Relaxed structures from a DFT study of N substituting for O at the (011) twin boundary in monoclinic HfO2

They can include metastable forms and reference structures, such as a clean host or a free molecule. Learned potentials proposed many of the starting structures, and made any amorphous part.

A periodic cell (Hf108NO215, charge -1), relaxed in r2SCAN:
324
Lattice="9.3556 -7.3571 0 5.9847 7.3571 0 -0.0218 0.1695 32.8333" pbc="T T T"
O 9.645 -6.724 0.212
O 5.404 0.634 0.217
O 10.518 0.633 0.219
O 5.944 -1.958 1.108
O 11.057 -1.96 1.11
O 6.814 5.396 1.104
O 3.03 0.935 1.433
O 8.145 0.934 1.435
O 13.258 0.94 1.432
Hf 9.009 -5.004 1.492
O 8.323 -2.893 1.454
Hf 4.764 2.349 1.494
Hf 9.879 2.35 1.493
O 4.078 4.459 1.456
O 9.192 4.458 1.454
Hf 4.32 -0.878 1.664
Hf 9.435 -0.877 1.671
Hf 14.547 -0.877 1.661
O 10.75 -4.431 2.307
O 6.508 2.922 2.304
O 11.621 2.929 2.305
O 9.55 -6.74 2.684
O 5.31 0.615 2.689
O 10.424 0.619 2.691
Hf 6.78 -2.785 2.975
Hf 11.892 -2.788 2.978
Hf 7.645 4.567 2.971
O 2.698 -0.872 3.197
O 7.817 -0.869 3.207
O 12.927 -0.865 3.199
O 7.916 -4.643 3.361
Hf 2.059 1.163 3.362
Hf 7.176 1.161 3.364
Hf 12.29 1.172 3.359
O 3.67 2.703 3.363
O 8.783 2.703 3.365
O 4.997 -1.91 3.47
O 10.113 -1.908 3.474
O 5.869 5.446 3.461
O 10.331 -5.436 4.904
O 6.099 1.928 4.91
O 11.209 1.938 4.909
O 7.4 -2.736 4.997
O 12.532 -2.733 4.991
O 8.281 4.62 4.991
Hf 3.895 -1.24 5.07
Hf 9.023 -1.245 5.091
Hf 14.125 -1.23 5.068
O 3.233 0.789 5.141
O 13.459 0.809 5.136
O 8.344 0.797 5.157
Hf 8.557 -4.593 5.436
Hf 4.311 2.762 5.431
Hf 9.42 2.756 5.433
O 4.578 -3.005 6.041
O 9.69 -3.01 6.045
O 5.631 -0.648 5.97
O 10.75 -0.638 5.977
O 5.461 4.356 6.028
O 6.52 6.705 5.953
Hf 1.667 0.927 6.671
Hf 6.765 0.928 6.672
Hf 11.892 0.927 6.664
O 6.982 -4.497 6.918
Hf 6.347 -2.451 6.939
O 2.725 2.828 6.865
O 7.852 2.866 6.916
Hf 7.218 4.915 6.936
Hf 11.496 -2.455 6.968
O 2.805 -0.958 7.039
O 7.898 -0.963 7.039
O 13.047 -0.93 6.995
O 9.251 -5.559 7.222
O 5.015 1.826 7.223
O 10.125 1.814 7.224
O 5.203 -1.803 8.507
O 10.268 -1.801 8.482
O 6.096 5.564 8.508
O 12.515 0.95 8.691
O 2.294 0.97 8.694
O 7.415 0.97 8.694
Hf 8.118 -4.929 8.811
O 7.467 -2.869 8.818
N 12.584 -2.849 8.795
Hf 3.848 2.503 8.8
Hf 8.987 2.453 8.804
O 8.357 4.497 8.813
Hf 13.633 -0.987 9.045
Hf 3.447 -0.905 9.072
Hf 8.554 -0.922 9.072
O 9.865 -4.354 9.704
O 5.651 3.005 9.696
O 10.754 3.009 9.69
O 8.807 -6.703 9.781
O 4.578 0.644 9.784
O 9.69 0.661 9.768
Hf 5.911 -2.756 10.304
Hf 11.059 -2.763 10.264
Hf 6.785 4.603 10.302
O 1.881 -0.794 10.584
O 6.972 -0.796 10.585
O 12.097 -0.779 10.608
O 7.048 -4.622 10.743
Hf 1.19 1.235 10.662
Hf 6.312 1.243 10.66
Hf 11.44 1.237 10.664
O 7.934 2.741 10.74
O 4.12 -1.935 10.821
O 9.232 -1.909 10.813
O 2.802 2.711 10.755
O 5.02 5.439 10.839
O 9.466 -5.446 12.277
O 5.227 1.914 12.27
O 10.341 1.914 12.266
O 6.553 -2.706 12.368
O 11.679 -2.707 12.366
Hf 3.049 -1.163 12.375
Hf 8.169 -1.165 12.363
Hf 13.28 -1.163 12.369
O 7.425 4.653 12.37
O 2.404 0.862 12.546
O 7.525 0.87 12.529
O 12.64 0.876 12.543
Hf 7.69 -4.569 12.765
Hf 3.441 2.787 12.76
Hf 8.561 2.788 12.76
O 4.913 -0.615 13.044
O 10.031 -0.612 13.044
O 5.788 6.743 13.058
O 8.831 -2.92 13.431
O 4.588 4.432 13.436
O 9.702 4.433 13.431
Hf 0.792 0.877 14.076
Hf 5.904 0.879 14.068
Hf 11.019 0.879 14.07
Hf 10.583 -2.351 14.224
Hf 5.461 -2.349 14.237
Hf 6.33 5.005 14.24
O 6.147 -4.457 14.283
O 11.26 -4.46 14.28
O 2.079 -0.941 14.305
O 7.19 -0.934 14.299
O 12.307 -0.933 14.3
O 7.019 2.895 14.28
O 8.524 -5.394 14.635
O 4.282 1.958 14.632
O 9.396 1.96 14.63
O 4.816 -0.639 15.519
O 9.93 -0.643 15.519
O 5.689 6.717 15.532
Hf 7.397 -4.605 16.062
O 6.561 -2.694 16.055
O 11.673 -2.696 16.051
Hf 2.94 -1.061 16.119
Hf 8.052 -1.06 16.113
Hf 13.163 -1.059 16.116
Hf 8.268 2.747 16.06
Hf 3.156 2.75 16.059
O 7.433 4.658 16.058
O 1.937 0.946 16.164
O 7.05 0.946 16.163
O 12.162 0.946 16.164
O 3.931 -2.932 16.332
O 9.036 -2.934 16.341
O 4.799 4.424 16.334
O 8.528 -5.437 17.544
O 4.287 1.922 17.543
O 9.401 1.922 17.543
Hf 5.356 -2.548 17.811
Hf 10.466 -2.549 17.808
Hf 6.225 4.809 17.81
O 1.796 -1.047 17.894
O 6.911 -1.046 17.893
O 12.024 -1.047 17.893
O 6.141 -4.51 17.953
O 11.255 -4.51 17.951
O 7.012 2.846 17.953
Hf 0.81 0.858 18.05
Hf 5.924 0.859 18.05
Hf 11.038 0.858 18.051
O 4.426 -0.72 18.296
O 9.543 -0.72 18.301
O 14.656 -0.721 18.304
O 8.913 -3.106 19.069
O 4.67 4.25 19.067
O 9.783 4.251 19.065
Hf 7.69 -4.67 19.402
Hf 3.447 2.687 19.401
Hf 8.56 2.688 19.401
O 2.333 0.791 19.613
O 7.447 0.791 19.613
O 12.56 0.791 19.613
Hf 2.963 -1.261 19.717
Hf 8.077 -1.261 19.717
Hf 13.19 -1.261 19.718
O 6.519 -2.702 19.825
O 11.633 -2.703 19.826
O 7.391 4.654 19.826
O 9.321 -5.832 19.921
O 5.078 1.524 19.921
O 10.192 1.526 19.921
O 4.261 -1.6 21.249
O 9.374 -1.6 21.25
O 5.131 5.756 21.25
O 7.016 -4.671 21.419
O 2.774 2.685 21.419
O 7.887 2.686 21.419
Hf 1.201 1.233 21.501
Hf 6.314 1.233 21.5
Hf 11.428 1.233 21.501
O 1.876 -0.782 21.612
O 6.99 -0.782 21.612
O 12.103 -0.782 21.613
Hf 5.876 -2.74 21.825
Hf 10.989 -2.74 21.825
Hf 6.747 4.617 21.825
O 9.75 -4.289 22.231
O 5.508 3.067 22.231
O 10.621 3.068 22.231
O 8.918 -6.663 22.63
O 4.676 0.694 22.63
O 9.789 0.695 22.63
Hf 3.445 -0.852 23.067
Hf 8.559 -0.851 23.067
Hf 13.672 -0.852 23.067
O 7.449 -2.812 23.286
O 12.562 -2.812 23.286
O 8.32 4.545 23.286
Hf 8.115 -4.838 23.37
Hf 3.873 2.519 23.37
Hf 8.987 2.519 23.37
O 2.313 1.061 23.482
O 7.427 1.061 23.482
O 12.54 1.061 23.482
O 5.083 -1.955 23.651
O 10.196 -1.955 23.652
O 5.954 5.402 23.652
O 9.362 -5.232 24.923
O 5.12 2.125 24.923
O 10.233 2.125 24.923
O 2.777 -0.892 25.093
O 7.89 -0.892 25.093
O 13.004 -0.892 25.093
Hf 6.33 -2.349 25.201
Hf 11.443 -2.349 25.201
Hf 7.201 5.008 25.201
O 6.996 -4.376 25.288
O 2.753 2.982 25.288
O 7.867 2.982 25.287
Hf 1.645 1.022 25.505
Hf 6.758 1.021 25.505
Hf 11.872 1.021 25.505
O 5.528 -0.525 25.944
O 10.642 -0.525 25.944
O 6.399 6.832 25.944
O 4.696 -2.898 26.343
O 9.81 -2.898 26.344
O 5.568 4.459 26.344
Hf 8.57 -4.447 26.747
Hf 4.328 2.91 26.747
Hf 9.441 2.91 26.746
O 3.213 0.952 26.961
O 8.326 0.952 26.961
O 13.44 0.952 26.962
Hf 3.888 -1.064 27.07
Hf 9.002 -1.064 27.07
Hf 14.115 -1.064 27.07
O 7.43 -2.518 27.155
O 12.543 -2.517 27.155
O 8.301 4.84 27.155
O 10.184 -5.587 27.326
O 5.942 1.77 27.326
O 11.056 1.77 27.326
O 7.926 -4.485 28.748
O 5.125 -1.355 28.653
O 10.239 -1.354 28.653
O 3.684 2.872 28.748
O 8.797 2.872 28.748
O 5.996 6.003 28.653
Hf 2.127 1.43 28.855
Hf 7.24 1.43 28.854
Hf 12.354 1.429 28.855
O 2.756 -0.623 28.959
O 7.869 -0.623 28.96
O 12.983 -0.622 28.96
Hf 6.757 -2.518 29.17
Hf 11.87 -2.518 29.171
Hf 7.627 4.84 29.169
O 5.536 -4.083 29.512
O 10.65 -4.082 29.513
O 6.407 3.275 29.511
O 0.667 0.89 30.28
O 5.78 0.889 30.28
O 10.895 0.889 30.282
Hf 4.28 -0.69 30.52
Hf 9.393 -0.691 30.521
Hf 14.506 -0.69 30.521
O 8.305 -2.676 30.62
O 4.062 4.681 30.621
O 9.176 4.681 30.62
O 3.295 1.214 30.678
O 8.409 1.214 30.677
O 13.522 1.214 30.678
Hf 9.088 -4.639 30.761
Hf 4.846 2.718 30.76
Hf 9.959 2.718 30.76
O 5.914 -1.755 31.03
O 11.027 -1.755 31.031
O 6.786 5.603 31.03
O 6.262 3.098 32.248
O 10.503 -4.259 32.252
O 11.373 3.098 32.25
O 3.151 -0.777 32.408
O 8.263 -0.775 32.406
O 13.376 -0.777 32.409
Hf 2.147 1.226 32.45
Hf 12.373 1.228 32.45
O 7.873 -4.49 32.512
Hf 7.05 -2.576 32.511
Hf 12.161 -2.579 32.513
Hf 7.261 1.226 32.451
O 3.632 2.865 32.512
O 8.745 2.863 32.512
Hf 7.92 4.777 32.51

A periodic cell (Hf108NO215, charge -1), relaxed in r2SCAN:
324
Lattice="9.3556 -7.3571 0 5.9847 7.3571 0 -0.0218 0.1695 32.8333" pbc="T T T"
O 9.652 -6.715 0.217
O 5.405 0.639 0.212
O 10.52 0.645 0.214
O 5.94 -1.958 1.104
O 11.059 -1.952 1.103
O 6.811 5.401 1.11
O 8.322 -2.888 1.446
O 3.032 0.932 1.435
O 8.144 0.937 1.434
O 13.265 0.931 1.441
Hf 9.013 -5.003 1.493
Hf 4.764 2.349 1.496
Hf 9.871 2.356 1.504
O 4.076 4.464 1.459
O 9.187 4.464 1.461
Hf 4.315 -0.881 1.666
Hf 9.437 -0.874 1.663
Hf 14.55 -0.882 1.703
O 10.757 -4.429 2.303
O 6.507 2.922 2.306
O 11.622 2.929 2.3
O 9.559 -6.73 2.692
O 5.311 0.612 2.686
O 10.421 0.621 2.689
Hf 6.779 -2.783 2.967
Hf 11.895 -2.785 2.977
Hf 7.628 4.576 2.986
O 2.7 -0.867 3.209
O 7.811 -0.867 3.199
O 12.915 -0.862 3.228
O 7.922 -4.631 3.354
Hf 2.065 1.167 3.364
Hf 7.174 1.164 3.363
Hf 12.289 1.175 3.363
O 3.678 2.696 3.361
O 8.78 2.702 3.373
O 4.997 -1.911 3.472
O 10.11 -1.907 3.459
O 5.865 5.449 3.475
O 10.351 -5.421 4.916
O 6.092 1.917 4.915
O 11.211 1.926 4.912
O 12.513 -2.767 4.983
O 7.389 -2.736 4.994
O 8.288 4.618 5.001
Hf 3.896 -1.244 5.072
Hf 9.014 -1.244 5.068
O 13.48 0.843 5.126
Hf 14.08 -1.213 5.151
O 3.236 0.795 5.156
O 8.335 0.797 5.156
Hf 8.56 -4.583 5.427
Hf 9.434 2.741 5.441
Hf 4.31 2.761 5.433
O 4.582 -3.009 6.046
O 9.694 -2.992 6.016
O 5.637 -0.655 5.974
O 10.706 -0.624 5.968
O 5.476 4.332 6.032
O 6.529 6.708 5.97
Hf 1.666 0.927 6.667
Hf 6.775 0.919 6.67
Hf 11.929 0.892 6.676
O 6.999 -4.49 6.921
Hf 6.349 -2.455 6.934
Hf 11.498 -2.41 6.94
O 2.759 2.864 6.928
O 7.853 2.858 6.922
Hf 7.22 4.907 6.933
O 2.812 -0.963 7.045
O 7.906 -0.967 7.047
N 13.028 -0.946 7.03
O 9.272 -5.529 7.227
O 5.017 1.801 7.232
O 10.128 1.803 7.239
O 5.208 -1.812 8.514
O 10.308 -1.823 8.518
O 6.095 5.543 8.519
O 2.306 0.961 8.699
O 7.421 0.962 8.7
O 12.519 1.013 8.734
Hf 8.12 -4.908 8.8
O 7.477 -2.862 8.825
O 12.585 -2.881 8.847
Hf 3.87 2.446 8.802
Hf 8.994 2.444 8.798
O 8.363 4.49 8.819
Hf 13.653 -0.923 9.021
Hf 3.445 -0.928 9.068
Hf 8.563 -0.927 9.067
O 9.881 -4.354 9.712
O 5.643 2.997 9.692
O 10.747 3.011 9.714
O 8.83 -6.706 9.751
O 4.582 0.645 9.769
O 9.694 0.648 9.777
Hf 5.913 -2.759 10.31
Hf 11.025 -2.761 10.307
Hf 6.775 4.599 10.303
O 1.879 -0.801 10.585
O 6.989 -0.797 10.586
O 12.096 -0.801 10.579
Hf 1.202 1.234 10.664
Hf 6.326 1.238 10.664
Hf 11.447 1.236 10.661
O 2.811 2.723 10.748
O 7.923 2.734 10.746
O 7.06 -4.61 10.752
O 4.127 -1.927 10.827
O 9.232 -1.933 10.827
O 4.995 5.403 10.831
O 9.464 -5.452 12.269
O 5.225 1.908 12.266
O 10.339 1.91 12.27
O 6.55 -2.701 12.377
O 11.665 -2.709 12.371
Hf 3.047 -1.167 12.377
Hf 8.161 -1.165 12.376
Hf 13.28 -1.172 12.361
O 7.425 4.652 12.374
O 2.407 0.863 12.538
O 7.522 0.866 12.534
O 12.638 0.866 12.527
Hf 7.688 -4.568 12.766
Hf 3.445 2.785 12.763
Hf 8.562 2.787 12.762
O 4.913 -0.617 13.05
O 10.027 -0.618 13.045
O 5.787 6.737 13.045
O 8.83 -2.926 13.431
O 4.584 4.429 13.435
O 9.701 4.431 13.431
Hf 0.788 0.874 14.073
Hf 5.903 0.877 14.073
Hf 11.017 0.876 14.066
Hf 5.457 -2.35 14.247
Hf 10.574 -2.351 14.242
Hf 6.328 5.004 14.243
O 6.145 -4.461 14.282
O 11.258 -4.462 14.282
O 2.079 -0.939 14.305
O 7.193 -0.936 14.305
O 12.306 -0.936 14.298
O 7.016 2.895 14.281
O 8.522 -5.398 14.631
O 4.279 1.958 14.629
O 9.393 1.958 14.63
O 4.82 -0.633 15.521
O 9.933 -0.635 15.517
O 5.689 6.722 15.517
Hf 7.395 -4.611 16.06
O 6.571 -2.696 16.059
O 11.683 -2.696 16.056
Hf 2.941 -1.058 16.122
Hf 8.056 -1.058 16.121
Hf 13.166 -1.057 16.115
Hf 3.153 2.747 16.059
Hf 8.266 2.746 16.059
O 7.441 4.66 16.058
O 1.937 0.945 16.163
O 7.051 0.946 16.162
O 12.166 0.945 16.162
O 3.942 -2.929 16.319
O 9.054 -2.93 16.321
O 4.811 4.427 16.322
O 8.53 -5.433 17.541
O 4.288 1.924 17.539
O 9.402 1.924 17.54
Hf 5.356 -2.549 17.81
Hf 10.47 -2.549 17.81
Hf 6.226 4.808 17.809
O 11.254 -4.512 17.949
O 1.793 -1.045 17.892
O 6.906 -1.045 17.893
O 12.02 -1.045 17.891
O 6.14 -4.512 17.95
Hf 11.036 0.859 18.05
O 7.011 2.845 17.95
Hf 0.809 0.859 18.051
Hf 5.922 0.86 18.05
O 4.42 -0.721 18.289
O 9.534 -0.72 18.286
O 14.65 -0.72 18.291
O 8.909 -3.105 19.059
O 4.666 4.251 19.059
O 9.78 4.251 19.058
Hf 7.688 -4.67 19.401
Hf 3.445 2.687 19.401
Hf 8.559 2.687 19.401
O 2.332 0.791 19.61
O 7.446 0.792 19.61
O 12.56 0.792 19.61
Hf 2.961 -1.261 19.716
Hf 8.075 -1.26 19.716
Hf 13.188 -1.26 19.715
O 6.518 -2.703 19.822
O 11.631 -2.702 19.822
O 7.389 4.654 19.822
O 9.319 -5.833 19.918
O 5.076 1.523 19.917
O 10.19 1.523 19.917
O 4.26 -1.6 21.244
O 9.373 -1.6 21.244
O 5.131 5.757 21.244
O 7.014 -4.67 21.415
O 2.772 2.687 21.415
O 7.885 2.687 21.415
Hf 1.2 1.233 21.501
Hf 6.313 1.233 21.501
Hf 11.426 1.233 21.501
O 1.875 -0.782 21.609
O 6.989 -0.782 21.609
O 12.102 -0.782 21.609
Hf 5.874 -2.74 21.824
Hf 10.987 -2.74 21.824
Hf 6.745 4.617 21.824
O 9.747 -4.289 22.227
O 5.505 3.068 22.226
O 10.618 3.068 22.226
O 8.916 -6.662 22.627
O 4.673 0.694 22.627
O 9.787 0.695 22.627
Hf 3.443 -0.852 23.066
Hf 8.557 -0.852 23.066
Hf 13.67 -0.852 23.066
O 7.448 -2.812 23.283
O 12.561 -2.812 23.283
O 8.319 4.545 23.283
Hf 8.114 -4.838 23.37
Hf 3.872 2.519 23.37
Hf 8.985 2.519 23.37
O 2.311 1.062 23.477
O 7.425 1.062 23.478
O 12.538 1.062 23.477
O 5.081 -1.956 23.647
O 10.195 -1.955 23.647
O 5.953 5.402 23.648
O 9.361 -5.232 24.919
O 5.119 2.126 24.919
O 10.232 2.126 24.919
O 2.774 -0.891 25.088
O 7.888 -0.891 25.088
O 13.001 -0.891 25.089
Hf 6.328 -2.349 25.201
Hf 11.442 -2.349 25.201
Hf 7.199 5.008 25.201
O 6.995 -4.375 25.284
O 2.752 2.982 25.284
O 7.866 2.982 25.284
Hf 1.643 1.022 25.504
Hf 6.756 1.022 25.504
Hf 11.87 1.022 25.504
O 5.525 -0.524 25.94
O 10.639 -0.524 25.94
O 6.397 6.833 25.941
O 4.694 -2.897 26.34
O 9.807 -2.898 26.339
O 5.565 4.46 26.341
Hf 8.568 -4.447 26.746
Hf 4.325 2.91 26.746
Hf 9.439 2.911 26.746
O 3.211 0.952 26.959
O 8.325 0.952 26.958
O 13.438 0.952 26.959
Hf 3.886 -1.063 27.07
Hf 9 -1.063 27.07
Hf 14.114 -1.063 27.072
O 7.427 -2.515 27.151
O 12.541 -2.515 27.152
O 8.298 4.843 27.152
O 10.183 -5.586 27.322
O 5.941 1.771 27.322
O 11.054 1.77 27.321
O 5.123 -1.353 28.65
O 10.236 -1.356 28.649
O 7.924 -4.483 28.744
O 3.681 2.873 28.745
O 8.794 2.875 28.744
O 5.994 6.003 28.651
Hf 2.124 1.431 28.855
Hf 7.239 1.432 28.855
Hf 12.352 1.431 28.854
O 2.754 -0.621 28.958
O 7.868 -0.62 28.958
O 12.981 -0.621 28.959
Hf 6.754 -2.517 29.169
Hf 11.867 -2.517 29.17
Hf 7.626 4.84 29.171
O 5.531 -4.08 29.503
O 10.646 -4.082 29.508
O 6.403 3.277 29.508
O 0.662 0.891 30.275
O 5.776 0.891 30.274
O 10.886 0.89 30.269
Hf 4.277 -0.689 30.52
Hf 9.391 -0.687 30.519
Hf 14.503 -0.688 30.523
O 8.301 -2.678 30.62
O 4.061 4.68 30.618
O 9.174 4.681 30.62
O 3.292 1.217 30.677
O 8.405 1.22 30.677
O 13.518 1.219 30.677
Hf 9.089 -4.638 30.762
Hf 4.846 2.719 30.763
Hf 9.963 2.72 30.764
O 5.913 -1.751 31.026
O 11.025 -1.754 31.026
O 6.785 5.605 31.03
O 10.508 -4.254 32.244
O 6.267 3.103 32.244
O 11.387 3.105 32.236
O 3.15 -0.776 32.407
O 8.262 -0.771 32.401
O 13.371 -0.773 32.4
O 7.878 -4.493 32.517
Hf 7.047 -2.58 32.508
Hf 12.163 -2.573 32.511
Hf 2.148 1.229 32.453
Hf 7.263 1.229 32.451
Hf 12.381 1.226 32.459
O 3.635 2.869 32.516
O 8.75 2.868 32.517
Hf 7.916 4.78 32.515
